Computed values

Calculations on those unreacted O-H bonds that were held in place (4 per cell) around the step O-H* + SiHCl3 → O-SiHCl2* + HCl on a-SiO2 (4.1 OH/nm²) (1.5 nm² cell) with finite-field PBEsol (remark: not checked against measurements; one small patch, and a learned potential made the glass; the product may have lower forms; each bond is taken as a local mode) yield a summed infrared intensity of their stretches (after the step, field normal to the surface) of 37 km/mol.